1. fluorine-terminated m-ZrO₂(001) with a bridging F density of 7.5 nm⁻², surface Zr atom (bonded to 5 O and 2 F; 1.4 Å below the surface's top heavy atom; one of 4 alike): PBEsol ΔSCF on r2SCAN+rVV10 geometries (remark: its lab check passed, but had no case like this; its calibration, in a metal, may not carry over; less sure for a transition metal in a compound) Zr 3d5/2 photoelectron peak position on a vacuum-referenced binding-energy scale calibrated with one experimental line 187.69 eV